Calculations on the etch step (*Ge)GeCl3 + H(g) → *Ge• + GeHCl3(g) (H• breaking the last Ge-Ge back bond) on Ge(111), with one H on each top Ge atom (1.25 nm² cell) with rev-vdW-DF2//r2SCAN+rVV10 (remark: not checked against measurements; its electronic state is in doubt) yield an energy change of reaction, separated reactants to products after desorption of -1.05 eV, a reaction energy from the separated reactants to the adsorbed products, before desorption of -1.32 eV and a product desorption energy of 0.27 eV.
Calculations on a vacancy–Si defect pair (v_C–Si_C) in 4H-silicon carbide (P6₃mc) (h and k C sites, moment 1 μB for q = +1 and 0 μB for q = 0, metastable structure for q = +1) with DD-r2SCAN + one-dimensional multiphonon theory with HSE06 coupling (remark: other routes probably dominate; such values missed their lab check badly, and real capture can be far faster) yield a σn (direct multiphonon, 300 K, q = +1) of 3.5e-21 cm².
With rev-vdW-DF2, we obtain for SiH4 adsorbed on Si-terminated CoSi2(111) precovered with 2.7 Me-amd per nm² (1.49 nm² cell, Me-amd: N,N'-dimethylacetamidinate) (remark: the layer rearranges into a lower form than its reference; the layer has a lower arrangement that the search missed) a longest silicon-hydrogen bond length in the adsorbate of 1.50 Å.
Calculations on the reaction Si-CH3 + HBr → Si-Br + CH4 of one molecule with one Si-CH3 bond in low-k organosilicate glass (SiCOH) with a 1:3 CH3:Si ratio (Si₃₀C₁₀O₅₅H₃₀ supercell) (one site picked for a low-lying product, d(Si–C) = 1.84 Å, attacked Si bound to 3 O + 1 C, leaving C to 3 H + 1 Si, ∠Si–C–X = 111°, 111°, 111°) with rev-vdW-DF2 on r2SCAN+rVV10 geometries (remark: barely checked against measurements; the glass is a bond-switching model; probably about 0.2 eV too low, to judge by coupled cluster on molecules) yield a ΔE‡ (relative to the separated gas molecule and glass) of 1.64 eV and a ΔE‡ relative to the molecule's lowest minimum beside the bond of 2.12 eV.